At the PBE+D3(BJ) level, ordered SnS1.5Te0.5 (P3m1) (under biaxial strain of +1.2% in the (0001) plane) shows a strain normal to the (0001) plane of -0.970 %.

At the GGA-PBE level, NbSi5C3Ge3 (P3m1) (under biaxial strain of +1.2% in the (0001) plane) shows a strain normal to the (0001) plane of -0.969 %.

At the GGA-PBEsol level, GeSi4C (P3m1) (under biaxial strain of +1% in the (0001) plane) shows a strain normal to the (0001) plane of -0.474 %.

According to rVV10, SnTiS2Se2 (P3m1) (+1% biaxial strain in the (0001) plane) has a strain normal to the (0001) plane of -0.793 %.

At the GGA-PBEsol level, Be3MnAu3Hg intermetallic (R3) (under biaxial strain of +1.5% in the (0001) plane) shows a strain normal to the (0001) plane of -1.510 %.

At the GGA-PBEsol level, Zn2AsI (R3m) (under biaxial strain of +1% in the (0001) plane) shows a strain normal to the (0001) plane of -0.588 %.

According to GGA-PBEsol, zirconium tin selenide (Zr5Sn3Se) (P63/mcm) (under biaxial strain of +0.8% in the (0001) plane) has a strain normal to the (0001) plane of -0.467 %.

According to GGA-PBE, Cd7S6Se (R3m) (-0.5% biaxial strain in the (0001) plane) has a strain normal to the (0001) plane of 0.416 %.

At the GGA-PBEsol level, scandium indium aluminum oxide (ScInAl2O6) (R3) (under biaxial strain of -1% in the (0001) plane) shows a strain normal to the (0001) plane of 0.784 %.

According to GGA-PBEsol, 4H-zinc monoselenide (under biaxial strain of +3.6% in the (0001) plane) has a strain normal to the (0001) plane of -2.163 %.

According to GGA-PBEsol, ScMg2Se3F (P-6m2) (-3% biaxial strain in the (0001) plane) has a strain normal to the (0001) plane of 1.822 %.

According to GGA-PBEsol, Zr3Si3N8 (R3) (under biaxial strain of -3% in the (0001) plane) has a strain normal to the (0001) plane of 1.744 %.

According to GGA-PBEsol, Sc2In2Al3N7 (R3m) (+1.5% biaxial strain in the (0001) plane) has a strain normal to the (0001) plane of -0.595 %.

At the DFT-LDA level, LiBSe2 (P3m1) (under biaxial strain of +3% in the (0001) plane) shows a strain normal to the (0001) plane of -1.226 %.

At the GGA-PBEsol level, In2SbBi (R3m) (under biaxial strain of +1.6% in the (0001) plane) shows a strain normal to the (0001) plane of -1.113 %.

At the GGA-PBE level, ZrNb3Mo2N6 (P3m1) (+2.4% biaxial strain in the (0001) plane) shows a strain normal to the (0001) plane of -1.136 %.

According to GGA-PBE, ordered AlP0.5Sb0.5 (R3m) (under biaxial strain of +0.5% in the (0001) plane) has a strain normal to the (0001) plane of -0.244 %.

At the GGA-PBE level, ordered Ga1.5Al0.5O3 (R3) (under biaxial strain of -1.5% in the (0001) plane) shows a strain normal to the (0001) plane of 0.991 %.

According to r²SCAN, GaAlNAs (P3m1) (-1% biaxial strain in the (0001) plane) has a strain normal to the (0001) plane of 0.481 %.

At the GGA-PBEsol level, scandium aluminum nitride (ScAl2N3) (P3m1) (under biaxial strain of +2% in the (0001) plane) shows a strain normal to the (0001) plane of -0.999 %.

According to PBE+D3(BJ), hafnium zirconium tin sulfide (HfZrSnS6) (P3m1) (under biaxial strain of +2.25% in the (0001) plane) has a strain normal to the (0001) plane of -1.194 %.

According to DFT-LDA, YSc2In2N5 (R3m) (+1.6% biaxial strain in the (0001) plane) has a strain normal to the (0001) plane of -0.913 %.

At the PBE+D3(BJ) level, AlBNP (P-6m2) (under biaxial strain of +0.75% in the (0001) plane) shows a strain normal to the (0001) plane of -0.223 %.

According to GGA-PBEsol, MgCdTe2 (P3m1) (-0.75% biaxial strain in the (0001) plane) has a strain normal to the (0001) plane of 0.639 %.